## Sr2SeBr2, S substituting for Br in a sheet, 1 in 14
HSE06 results
unit-cell edge length a: 4.518 Å
thickness d from the bottommost to the topmost atom: 6.761 Å
average distance from the dopant site to its 3 nearest neighbors: 2.919 Å
per-atom area change ΔA/A0: 0.415 %

## orthorhombic LaYO3, substitutional Lu impurity at the La site, Lu doping level: 25%
HSE06 results
unit-cell edge length a: 6.002 Å
unit-cell parameter b: 8.475 Å
cell length c: 5.845 Å
average distance from the dopant site to its 6 nearest neighbors: 2.316 Å
atomic volume change ΔΩ/Ω0: -2.078 %

## rhombohedral Sr4CaAl9 in R-3m, #166
r2SCAN results
unit-cell edge length a: 5.818 Å
cell length c: 35.58 Å

## Cu3N in Pm-3m
r2SCAN results
unit-cell edge length a: 3.788 Å
experiment: a = 3.807 Å (ReO3 type)

## rhombohedral ordered ZnS0.5Te0.5 in R3m, #160
r2SCAN results
unit-cell edge length a: 4.074 Å
cell length c: 39.97 Å

## tetragonal Ga2Se2Te in I4_1md, #109, substitutional Ti impurity at the Ga site, 1 in every 16 substituted
r2SCAN results
unit-cell edge length a: 7.363 Å
cell length c: 10.85 Å
average distance from the dopant site to its 4 nearest neighbors: 2.543 Å
atomic volume change ΔΩ/Ω0: 0.789 %

## Pt2SSe3, P substituting for Se (site 2 of 2) in a sheet, 1 in 12
r2SCAN results
unit-cell edge length a: 6.348 Å
unit-cell parameter b: 7.321 Å
thickness d from the bottommost to the topmost atom: 2.754 Å
average distance from the dopant site to its 3 nearest neighbors: 2.331 Å
per-atom area change ΔA/A0: 0.253 %

## tetragonal Zr3GeO8 in I-42m, #121, substitutional Er impurity at the Zr site (4-fold site), 1 in every 12 substituted
PBEsol results
unit-cell edge length a: 5.015 Å
cell length c: 10.43 Å
average distance from the dopant site to its 4 nearest neighbors: 2.137 Å
atomic volume change ΔΩ/Ω0: 0.615 %

## monoclinic In6P2AsSb3 in Pm, #6, substitutional Te impurity at the Sb site (site 3 of 3), 1 in every 6 substituted
r2SCAN results
unit-cell edge length a: 7.729 Å
unit-cell parameter b: 4.452 Å
cell length c: 10.87 Å
average distance from the dopant site to its 4 nearest neighbors: 2.918 Å
atomic volume change ΔΩ/Ω0: 1.308 %

## rhombohedral Pt3Cu in R-3m, #166
PBEsol results
unit-cell edge length a: 2.722 Å
cell length c: 26.62 Å
crystal density: 18.91 g/cc
mean nearest-neighbor separation: 2.642 Å
shortest interatomic distance: 2.616 Å

## orthorhombic TiTaPtAl3 in Amm2, #38
r2SCAN results
unit-cell edge length a: 3.884 Å
unit-cell parameter b: 3.875 Å
cell length c: 12.43 Å

## tetragonal NiCo2S4 in I4_1/amd, #141, substitutional Ga impurity at the Ni site, 1 in every 4 substituted
r2SCAN results
unit-cell edge length a: 6.629 Å
cell length c: 9.378 Å
average distance from the dopant site to its 4 nearest neighbors: 2.279 Å
atomic volume change ΔΩ/Ω0: 2.682 %

## orthorhombic ordered Ga0.8Al0.2N in Imm2, #44, substitutional B impurity at the Ga site (site 2 of 2), B doping level: 25%
HSE06 results
unit-cell edge length a: 3.036 Å
unit-cell parameter b: 15.18 Å
cell length c: 4.313 Å
average distance from the dopant site to its 4 nearest neighbors: 1.667 Å
atomic volume change ΔΩ/Ω0: -11.03 %

## tetragonal ordered Ga0.4Al0.6N in I4/mmm, #139, substitutional Mg impurity at the Al site (site 1 of 2), 1 in every 15 substituted
r2SCAN results
unit-cell edge length a: 2.918 Å
cell length c: 20.63 Å
average distance from the dopant site to its 6 nearest neighbors: 2.139 Å
atomic volume change ΔΩ/Ω0: 0.752 %

## tetragonal PdNi4AlP in P4/mmm, #123, substitutional Pt impurity at the Pd site, 1 in every 4 substituted
r2SCAN results
unit-cell edge length a: 3.618 Å
cell length c: 6.366 Å
average distance from the dopant site to its 12 nearest neighbors: 2.600 Å
atomic volume change ΔΩ/Ω0: 0.185 %

## Ti2AlC MAX phase, substitutional Li impurity at the Al site, 1 in every 8 substituted
r2SCAN results
unit-cell edge length a: 3.055 Å
cell length c: 13.81 Å
average distance from the dopant site to its 12 nearest neighbors: 2.998 Å
atomic volume change ΔΩ/Ω0: 0.711 %

## cubic Y2PdAg in Fm-3m, #225, substitutional Zn impurity at the Ag site, 1 in every 8 substituted
r2SCAN results
unit-cell edge length a: 7.109 Å
atomic volume change ΔΩ/Ω0: -0.292 %

## wurtzite-kesterite Ag2ZnSiS4, substitutional Cu impurity at the Zn site, 1 in every 4 substituted
r2SCAN results
unit-cell edge length a: 6.439 Å
unit-cell parameter b: 6.540 Å
cell length c: 10.12 Å
average distance from the dopant site to its 4 nearest neighbors: 2.293 Å
atomic volume change ΔΩ/Ω0: -0.729 %

## monoclinic La3NTeSe in P2_1/m, #11
r2SCAN results
unit-cell edge length a: 9.221 Å
unit-cell parameter b: 4.247 Å
cell length c: 9.612 Å
crystal density: 5.702 g/cc
mean nearest-neighbor separation: 2.685 Å
lattice angle β of the conventional cell: 99.61 degrees

## rhombohedral Zr2TiMnS6 in R3, #146, substitutional Cd impurity at the Mn site, 1 in every 4 substituted
PBEsol results
unit-cell edge length a: 6.189 Å
cell length c: 17.45 Å
average distance from the dopant site to its 6 nearest neighbors: 2.638 Å
atomic volume change ΔΩ/Ω0: 1.801 %

## tetragonal Y4RuPt3 in P4/mmm, #123
r2SCAN results
unit-cell edge length a: 3.445 Å
cell length c: 13.95 Å

## monoclinic Cu2HgGeS3Se in Cm, #8
r2SCAN results
unit-cell edge length a: 7.899 Å
unit-cell parameter b: 7.884 Å
cell length c: 6.595 Å
crystal density: 5.770 g/cc
mean nearest-neighbor separation: 2.320 Å
mean interatomic distance between germanium and its 4 nearest neighbouring atoms: 2.292 Å

## tetragonal Ta2Si in I4/mcm, #140, substitutional Mg impurity at the Ta site, 1 in every 16 substituted
r2SCAN results
unit-cell edge length a: 6.185 Å
cell length c: 5.035 Å
average distance from the dopant site to its 15 nearest neighbors: 3.023 Å
atomic volume change ΔΩ/Ω0: 0.242 %

## trigonal Be3Zn3SeTe5 in P3m1, #156, substitutional Mg impurity at the Be site (site 1 of 3), 1 in every 9 substituted
r2SCAN results
unit-cell edge length a: 4.136 Å
cell length c: 20.42 Å
average distance from the dopant site to its 4 nearest neighbors: 2.698 Å
atomic volume change ΔΩ/Ω0: 2.184 %

## AlPO4 in Cmcm
r2SCAN results
unit-cell edge length a: 5.109 Å
unit-cell parameter b: 7.568 Å
cell length c: 5.994 Å

## D03 Mn3Si, substitutional Cu impurity at the Mn site (next to 8 Mn), 1 in every 24 substituted
r2SCAN results
remark: doubtful
unit-cell edge length a: 5.830 Å
atomic volume change ΔΩ/Ω0: 14.64 %

## orthorhombic Ca2Pt3PdZn4 in C222, #21, substitutional Cu impurity at the Zn site (site 2 of 3), 1 in every 12 substituted
r2SCAN results
unit-cell edge length a: 5.857 Å
unit-cell parameter b: 5.858 Å
cell length c: 10.67 Å
average distance from the dopant site to its 4 nearest neighbors: 2.538 Å
atomic volume change ΔΩ/Ω0: -0.546 %

## rhombohedral Pb2AlTaO6 in R-3, #148
PBEsol results
unit-cell edge length a: 5.535 Å
cell length c: 13.56 Å

## tetragonal Ru3FeGa2 in P4/mmm, #123, substitutional Cd impurity at the Ga site, 1 in every 8 substituted
r2SCAN results
unit-cell edge length a: 2.999 Å
cell length c: 9.008 Å
average distance from the dopant site to its 8 nearest neighbors: 2.696 Å
atomic volume change ΔΩ/Ω0: 1.770 %

## tetragonal Ti2Pd3Ag in P4mm, #99, substitutional Pt impurity at the Ag site, 1 in every 4 substituted
r2SCAN results
unit-cell edge length a: 3.286 Å
cell length c: 8.645 Å
average distance from the dopant site to its 10 nearest neighbors: 2.786 Å
atomic volume change ΔΩ/Ω0: -0.572 %

## TiSi2-type RuAl2, substitutional Tc impurity at the Ru site, 1 in every 8 substituted
r2SCAN results
unit-cell edge length a: 4.694 Å
unit-cell parameter b: 7.989 Å
cell length c: 8.835 Å
average distance from the dopant site to its 10 nearest neighbors: 2.639 Å
atomic volume change ΔΩ/Ω0: 0.450 %

## D022 TiAl3 in I4/mmm, #139, substitutional Sn impurity at the Ti site, 1 in every 9 substituted
r2SCAN results
unit-cell edge length a: 3.881 Å
cell length c: 8.485 Å
average distance from the dopant site to its 12 nearest neighbors: 2.926 Å
atomic volume change ΔΩ/Ω0: 2.066 %